Computed values

HSE06 on r2SCAN geometries gives an O atom (bonded to 1 In, 1 Ga and 1 Zn at 1.85 to 2.10 Å) in low-density a-InGaZnO4 (ρ = 5.53 g/cm³) (defect-free, quenched sample 4) (remark: such values missed their lab check; a learned potential made the glass) an oxygen-17 quadrupolar coupling C_Q of 5.06 MHz.